{"formula": "Mo2Fe3Si", "sg": "No. 194", "xc": "r2SCAN", "unscreened intraband plasma energy [eV]": 3.32, "smallest eigenvalue of the unscreened plasma frequency tensor [eV]": 2.93, "energy of the lowest plasmon mode [eV]": 21.63, "localised surface plasmon Q factor (−ε1/ε2) for 633 nm light": 0.00, "fraction of incident sunlight absorbed by an opaque specimen [%]": 39, "visible transmittance T_vis at a film thickness of 10 nm [%]": 17}
{"formula": "Zr3Co2Ru", "sg": "No. 123", "xc": "r2SCAN", "unscreened intraband plasma energy [eV]": 4.22, "smallest eigenvalue of the unscreened plasma frequency tensor [eV]": 3.76, "energy of the lowest plasmon mode [eV]": 13.88, "fraction of incident sunlight absorbed by an opaque specimen [%]": 47, "visible transmittance T_vis at a film thickness of 10 nm [%]": 22, "hyperbolic bandwidth [eV]": 0.00}
{"formula": "Mg4In2Ga", "sg": "Cmcm", "xc": "r2SCAN", "unscreened intraband plasma energy [eV]": 5.63, "smallest eigenvalue of the unscreened plasma frequency tensor [eV]": 5.27, "energy of the lowest plasmon mode [eV]": 11.79, "localised surface plasmon Q factor (−ε1/ε2) for 633 nm light": 0.92, "fraction of incident sunlight absorbed by an opaque specimen [%]": 22, "visible transmittance T_vis at a film thickness of 10 nm [%]": 14}
{"formula": "SrAg6In4", "sg": "P-6", "xc": "r2SCAN", "unscreened intraband plasma energy [eV]": 5.51, "smallest eigenvalue of the unscreened plasma frequency tensor [eV]": 5.09, "energy of the lowest plasmon mode [eV]": 8.70, "localised surface plasmon Q factor (−ε1/ε2) for 633 nm light": 1.5, "fraction of incident sunlight absorbed by an opaque specimen [%]": 24, "visible transmittance T_vis at a film thickness of 10 nm [%]": 36}
{"formula": "Ca2LaNi", "sg": "No. 38", "xc": "r2SCAN", "unscreened intraband plasma energy [eV]": 3.16, "smallest eigenvalue of the unscreened plasma frequency tensor [eV]": 2.15, "energy of the lowest plasmon mode [eV]": 9.98, "localised surface plasmon Q factor (−ε1/ε2) for 633 nm light": 0.42, "fraction of incident sunlight absorbed by an opaque specimen [%]": 40, "visible transmittance T_vis at a film thickness of 10 nm [%]": 37}
{"formula": "Cu2NiSi", "sg": "No. 123", "xc": "r2SCAN", "unscreened intraband plasma energy [eV]": 7.18, "smallest eigenvalue of the unscreened plasma frequency tensor [eV]": 6.45, "energy of the lowest plasmon mode [eV]": 18.87, "localised surface plasmon Q factor (−ε1/ε2) for 633 nm light": 0.35, "fraction of incident sunlight absorbed by an opaque specimen [%]": 35, "visible transmittance T_vis at a film thickness of 10 nm [%]": 33}
{"formula": "TaVMo6", "sg": "No. 123", "xc": "r2SCAN", "unscreened intraband plasma energy [eV]": 7.20, "energy of the lowest plasmon mode [eV]": 11.08, "localised surface plasmon Q factor (−ε1/ε2) for 633 nm light": 0.01, "fraction of incident sunlight absorbed by an opaque specimen [%]": 34, "visible transmittance T_vis at a film thickness of 10 nm [%]": 14, "hyperbolic bandwidth [eV]": 0.00}
{"formula": "La2Mg6Ga3", "sg": "No. 189", "xc": "r2SCAN", "unscreened intraband plasma energy [eV]": 2.98, "smallest eigenvalue of the unscreened plasma frequency tensor [eV]": 2.67, "energy of the lowest plasmon mode [eV]": 11.92, "localised surface plasmon Q factor (−ε1/ε2) for 633 nm light": 0.24, "fraction of incident sunlight absorbed by an opaque specimen [%]": 40, "visible transmittance T_vis at a film thickness of 10 nm [%]": 23}
{"formula": "Sc6GaAs2Se3", "sg": "C2/m", "xc": "r2SCAN", "unscreened intraband plasma energy [eV]": 3.08, "smallest eigenvalue of the unscreened plasma frequency tensor [eV]": 2.85, "energy of the lowest plasmon mode [eV]": 17.72, "fraction of incident sunlight absorbed by an opaque specimen [%]": 58, "visible transmittance T_vis at a film thickness of 10 nm [%]": 44, "hyperbolic bandwidth [eV]": 0.00}
{"formula": "Sc6Zn5", "sg": "No. 71", "xc": "r2SCAN", "unscreened intraband plasma energy [eV]": 2.90, "smallest eigenvalue of the unscreened plasma frequency tensor [eV]": 2.84, "energy of the lowest plasmon mode [eV]": 13.17, "fraction of incident sunlight absorbed by an opaque specimen [%]": 47, "visible transmittance T_vis at a film thickness of 10 nm [%]": 30, "hyperbolic bandwidth [eV]": 0.00}
{"formula": "Ca2Cu3Ga", "sg": "P63/mmc", "xc": "r2SCAN", "unscreened intraband plasma energy [eV]": 3.59, "smallest eigenvalue of the unscreened plasma frequency tensor [eV]": 3.10, "energy of the lowest plasmon mode [eV]": 11.83, "localised surface plasmon Q factor (−ε1/ε2) for 633 nm light": 0.16, "fraction of incident sunlight absorbed by an opaque specimen [%]": 34, "visible transmittance T_vis at a film thickness of 10 nm [%]": 30}
{"formula": "ZrGaSi", "sg": "No. 63", "xc": "r2SCAN", "unscreened intraband plasma energy [eV]": 4.76, "smallest eigenvalue of the unscreened plasma frequency tensor [eV]": 3.87, "energy of the lowest plasmon mode [eV]": 17.06, "fraction of incident sunlight absorbed by an opaque specimen [%]": 46, "visible transmittance T_vis at a film thickness of 10 nm [%]": 20, "hyperbolic bandwidth [eV]": 0.00}
{"formula": "TiMn4Sn", "sg": "No. 216", "xc": "r2SCAN", "unscreened intraband plasma energy [eV]": 2.03, "energy of the lowest plasmon mode [eV]": 16.78, "localised surface plasmon Q factor (−ε1/ε2) for 633 nm light": 0.27, "fraction of incident sunlight absorbed by an opaque specimen [%]": 38, "visible transmittance T_vis at a film thickness of 10 nm [%]": 19, "average interband ε₂ between 800 and 2500 nm": 49}
{"formula": "Sc4IrCu3", "sg": "P4/mmm", "xc": "r2SCAN", "unscreened intraband plasma energy [eV]": 4.81, "smallest eigenvalue of the unscreened plasma frequency tensor [eV]": 4.73, "energy of the lowest plasmon mode [eV]": 13.17, "localised surface plasmon Q factor (−ε1/ε2) for 633 nm light": 0.19, "fraction of incident sunlight absorbed by an opaque specimen [%]": 41, "visible transmittance T_vis at a film thickness of 10 nm [%]": 45}
{"formula": "Ca2NiPt4Ge3", "sg": "No. 115", "xc": "r2SCAN", "unscreened intraband plasma energy [eV]": 3.63, "smallest eigenvalue of the unscreened plasma frequency tensor [eV]": 2.72, "energy of the lowest plasmon mode [eV]": 14.49, "localised surface plasmon Q factor (−ε1/ε2) for 633 nm light": 0.55, "fraction of incident sunlight absorbed by an opaque specimen [%]": 40, "visible transmittance T_vis at a film thickness of 10 nm [%]": 32}
{"formula": "Sr2Ni4SnGe3", "sg": "No. 115", "xc": "r2SCAN", "unscreened intraband plasma energy [eV]": 4.41, "smallest eigenvalue of the unscreened plasma frequency tensor [eV]": 3.03, "energy of the lowest plasmon mode [eV]": 14.30, "localised surface plasmon Q factor (−ε1/ε2) for 633 nm light": 0.63, "fraction of incident sunlight absorbed by an opaque specimen [%]": 39, "visible transmittance T_vis at a film thickness of 10 nm [%]": 43}
{"formula": "Sr3Zn2Si3", "sg": "No. 63", "xc": "r2SCAN", "unscreened intraband plasma energy [eV]": 2.19, "smallest eigenvalue of the unscreened plasma frequency tensor [eV]": 1.43, "energy of the lowest plasmon mode [eV]": 12.15, "fraction of incident sunlight absorbed by an opaque specimen [%]": 56, "visible transmittance T_vis at a film thickness of 10 nm [%]": 30, "hyperbolic bandwidth [eV]": 0.10}
{"formula": "CaPd2Ga3", "sg": "No. 191", "xc": "r2SCAN", "unscreened intraband plasma energy [eV]": 5.80, "smallest eigenvalue of the unscreened plasma frequency tensor [eV]": 5.73, "energy of the lowest plasmon mode [eV]": 13.03, "localised surface plasmon Q factor (−ε1/ε2) for 633 nm light": 0.87, "fraction of incident sunlight absorbed by an opaque specimen [%]": 32, "visible transmittance T_vis at a film thickness of 10 nm [%]": 44}
{"formula": "In4Sn3Bi2", "sg": "No. 12", "xc": "r2SCAN+rVV10", "unscreened intraband plasma energy [eV]": 5.68, "smallest eigenvalue of the unscreened plasma frequency tensor [eV]": 5.11, "energy of the lowest plasmon mode [eV]": 12.48, "localised surface plasmon Q factor (−ε1/ε2) for 633 nm light": 1.2, "fraction of incident sunlight absorbed by an opaque specimen [%]": 19, "visible transmittance T_vis at a film thickness of 10 nm [%]": 14}
{"formula": "CaAg2Au4Ga", "sg": "No. 166", "xc": "r2SCAN", "unscreened intraband plasma energy [eV]": 5.83, "smallest eigenvalue of the unscreened plasma frequency tensor [eV]": 4.76, "energy of the lowest plasmon mode [eV]": 11.30, "localised surface plasmon Q factor (−ε1/ε2) for 633 nm light": 0.87, "fraction of incident sunlight absorbed by an opaque specimen [%]": 26, "visible transmittance T_vis at a film thickness of 10 nm [%]": 23}
{"formula": "Hf3Ni4Si2", "sg": "No. 189", "xc": "r2SCAN", "unscreened intraband plasma energy [eV]": 3.38, "smallest eigenvalue of the unscreened plasma frequency tensor [eV]": 2.33, "energy of the lowest plasmon mode [eV]": 16.88, "fraction of incident sunlight absorbed by an opaque specimen [%]": 45, "visible transmittance T_vis at a film thickness of 10 nm [%]": 17, "hyperbolic bandwidth [eV]": 0.00}
{"formula": "YSc2NiCu2Al3", "sg": "No. 38", "xc": "r2SCAN", "unscreened intraband plasma energy [eV]": 4.16, "smallest eigenvalue of the unscreened plasma frequency tensor [eV]": 3.74, "energy of the lowest plasmon mode [eV]": 14.59, "localised surface plasmon Q factor (−ε1/ε2) for 633 nm light": 0.07, "fraction of incident sunlight absorbed by an opaque specimen [%]": 42, "visible transmittance T_vis at a film thickness of 10 nm [%]": 27}
{"formula": "Sc3RuPt2Ga3", "sg": "No. 189", "xc": "r2SCAN", "unscreened intraband plasma energy [eV]": 3.24, "smallest eigenvalue of the unscreened plasma frequency tensor [eV]": 2.65, "energy of the lowest plasmon mode [eV]": 14.51, "fraction of incident sunlight absorbed by an opaque specimen [%]": 47, "visible transmittance T_vis at a film thickness of 10 nm [%]": 30, "hyperbolic bandwidth [eV]": 0.00}
{"formula": "La2NiAuZn", "sg": "No. 11", "xc": "r2SCAN", "unscreened intraband plasma energy [eV]": 3.01, "smallest eigenvalue of the unscreened plasma frequency tensor [eV]": 2.48, "energy of the lowest plasmon mode [eV]": 11.81, "localised surface plasmon Q factor (−ε1/ε2) for 633 nm light": 0.16, "fraction of incident sunlight absorbed by an opaque specimen [%]": 39, "visible transmittance T_vis at a film thickness of 10 nm [%]": 26}